First-principles data

At the PBE level, a 2D slab of ordered MoSe0.5S1.5 (+0.8% uniaxial strain along a shortest lattice vector) shows an electron effective mass m* of 0.49 m_e.